Simulation summary

r²SCAN gives HfNb2Mo3N6 [P3m1] (-3% uniaxial strain along [1-100]) a unit-cell parameter a of 2.854 Å, a unit-cell parameter c of 17.34 Å, a crystallographic density D_x of 9.790 g/cc, a nearest-neighbor distance averaged over all atoms of 2.186 Å, a smallest first-neighbour distance of molybdenum of 2.164 Å and a largest Mo–ligand distance in the first coordination shell of 2.193 Å.